interstitial hydrogen near the interface of SiO2 with Si0.5Ge0.5(001) pseudomorphically strained to Si, depth of 5.6 Å in amorphous SiO2 from interface 1, 1 O neighbor(s) in charge state +1, 1 Si neighbor(s) in charge state -1 | DFT-HSE06 (remark: one site in one model; its depth differs with its charge; this method missed its lab check) | defect transition level (+1/-1) above EV of Si0.5Ge0.5 0.45 eV | EC − Et (+1/-1, Si0.5Ge0.5) 0.29 eV | +1/-1 trap level above the valence band edge of amorphous SiO2 4.78 eV | thermodynamic transition level (+1/-1), energy below the conduction band minimum of amorphous SiO2 2.70 eV